Simulation summary

| Formula | Symmetry | Case | Functional | Remark | Result |
|---|---|---|---|---|---|
| 4H-carborundum | - | defect pair of a vanadium atom occupying a silicon lattice site and a hydrogen interstitial defect, Si(h) site, total magnetization 2 μ_B (q = 0) and 1 μ_B (q = -1), metastable structure at q = 0 | HISS + one-dimensional multiphonon theory with HSE06 coupling | a lower electronic state was found; one vibration describes it poorly; such values missed their lab check badly, and real capture can be far faster | electron capture cross section by direct multiphonon emission at room temperature for the defect in charge state 0 1.7e-14 cm² |
| parallel bilayer GaSe (lower)/MgBr2 (upper) under interlayer sliding (initial stacking AbbA BcA, final stacking AbbA CaB) | - | bottom-up stacking notation, uppercase anions, strained into a commensurate 1×1 cell | LDA | not checked against measurements | lattice const. 3.723 Å; change in the electrostatic potential rise from the vacuum below to the vacuum above 20.5 mV; out-of-plane 2D switchable polarisation (magnitude of ΔP_z/2) 0.091 pC/m; sliding energy barrier out of the AbbA BcA stacking 11.90 meV per unit cell; sliding barrier per area (out of AbbA BcA stacking) 0.991 meV/Å²; sliding barrier out of AbbA CaB stacking 10.14 meV per unit cell |
| zincblende gallium monophosphide | F-43m, no. 216 | Ga_{P}, charge +1, spin 3/2, about Td symmetry, nucleus: Ga with 3 P at 2.34 Å and 1 Ga at 2.54 Å, 2.54 Å from the atom with the most spin, mean of 4 alike | HSE06 | the ground state is unsure | atomic spin population (Voronoi partitioning) 0.226 electrons; spin-up minus spin-down s occupation in the atom's PAW sphere 0.017 electrons; atomic p spin population ρ_p (PAW sphere) 0.163 electrons; d-projected spin magnetization within the atom's PAW sphere 0.025 electrons |
| pristine β-Si3N4(0001) | - | C atom (in C6H18N3Ti; bonded to 3 H and N; one of 6 alike) of reacted Ti(NMe2)4 (split into C6H18N3Ti (on N and Si) and C2H6N (on Si)), surface coverage 0.67 nm⁻² | HSE06 ΔSCF on r2SCAN+rVV10 geometries | its lab check passed, but had no case like this; the surface is metastable, as it has a lower form; other products may be lower | C 1s binding energy (referenced to the vacuum level of the adsorbate-free surface, calibrated to one measured line) 291.13 eV |